Calculated properties

trigonal AgPtB in P-3m1, -1% uniaxial strain parallel to [11-20] by GGA-PBEsol (remark: doubtful: the cells may differ in a second way, such as a distortion that only some of them made, so their differences needn't come from the stated change) -> density of states within about 0.4 eV of the Fermi energy 0.378 states/eV per atom
ZrTiCo2 in Fm-3m, -1.6% biaxial strain in the (111) plane by r2SCAN meta-GGA -> mean atomic volume 14.7 Å³/atom
Zn4O3Te in I-42m by CAM-B3LYP (remark: doubtful) -> theoretical band-gap energy 3.98 eV
Pb3MgS4 in Cmmm by evGW0@PBEsol -> theoretical minimum direct band gap 0.800 eV, median of the energy distribution of optical transitions 3.966 eV
orthorhombic LaCoAl4 in Cmcm by PBEsol+DMFT -> largest persistent d-electron local moment in the paramagnet 0.053 μB, max. d-shell μ_inst 1.329 μB, effective mass enhancement 1.128
tetragonal Mg2LiAlSe4 in I-42m by GGA-PBEsol (remark: without LO-TO splitting) -> maximum zone-center phonon frequency (no LO-TO splitting) 357 cm-1
orthorhombic GeSi5 in C222, +3% (001) biaxial strain, out-of-plane dimension fixed by GFN1-xTB (tight binding) (remark: doubtful) -> conduction-band effective mass 0.35 m_0
YAgO2 in R-3m by r2SCAN meta-GGA -> bulk modulus K 116 GPa
trigonal Pb5SnS3Te3 in P3m1, -1.2% uniaxial strain parallel to [0001] by B3LYP -> theoretical minimum direct band gap 1.156 eV
MgScIr4 in F-43m, +0.5% uniaxial strain along [111] by HSE06 hybrid DFT -> density of states within about 0.2 eV of the Fermi energy 0.636 states/eV per atom, strain energy 0.398 meV atom⁻¹, stress along the uniaxial loading direction (positive for tension) 1.526 GPa
rhombohedral Au6Al in R-3 by EAM (force field) (remark: doubtful: it relaxed to a cell whose proportions differ from the given one's by over 8%) -> c11 180.3 GPa, c12 118.7 GPa, c13 102.2 GPa, c33 202.9 GPa, c44 13.10 GPa
tetragonal CsAgO in I4/mmm, at the lattice parameters of CsAuO by CAM-B3LYP -> theoretical minimum direct band gap 5.650 eV, G_VRH 8.64 GPa, Hill-averaged Young's modulus 23.14 GPa, c11 40.67 GPa, c12 17.22 GPa, c13 15.48 GPa
tetragonal ordered NaIn0.5Al0.5S2 in I-4 by GGA-PBEsol -> static εr 7.9
tetragonal La2Sc2In2O in I4/mmm by r2SCAN meta-GGA -> E_f -1.39 eV/atom
tetragonal Sc6AlGaO in P4/nmm by SevenNet-0 (machine-learned potential) -> mean atomic volume 18.5 Å³/atom
hexagonal U2Ru3Al in P63/mmc by OFR2 -> density of states within about 0.4 eV of the Fermi energy 1.583 states/eV per atom
orthorhombic Nb6AgHg3 in Amm2 by HSEsol+SOC -> density of states within about 0.2 eV of the Fermi energy 0.388 states/eV per atom
tetragonal Hf3B2 in P4/mbm, at the lattice parameters of Ta3B2 by GGA-PBEsol -> density of states within about 0.2 eV of the Fermi energy 0.767 states/eV per atom, G_VRH 138.1 GPa, Hill-averaged Young's modulus 355.0 GPa, c11 458.1 GPa, c12 163.9 GPa, c13 208.0 GPa
trigonal ordered SnW0.5Mo0.5S4 in P3m1, -0.5% uniaxial strain parallel to [1-100] by rev-vdW-DF2 (remark: doubtful: the cells may differ in a second way, such as a distortion that only some of them made, so their differences needn't come from the stated change) -> mean atomic volume 20.1 Å³/atom
rhombohedral Sr8RuPtO12 in R-3 by MS0 -> magnetization M 0.09 Bohr magnetons per atom
thiourea (CH4N2S) in Pnma, -1.2% uniaxial strain along [001] by HSE06+D3 -> theoretical band-gap energy 4.59 eV
trigonal VWAl in P3m1 by MS-PBEl -> density of states within about 0.2 eV of the Fermi energy 0.410 states/eV per atom, Fermi velocity averaged over the Fermi surface 4.090 10⁵ m/s
hexagonal Mn3Sn in P63/mmc, at 2 GPa by PBEsol+SOC -> magnetization M 2.38 Bohr magnetons per atom
tetragonal VCuAl in P4/nmm, (100) plane strained biaxially by -0.5% by GGA-PBEsol -> density of states within about 0.2 eV of the Fermi energy 0.544 states/eV per atom, strain energy 0.511 meV atom⁻¹, mean in-plane stress (negative in compression) -1.083 GPa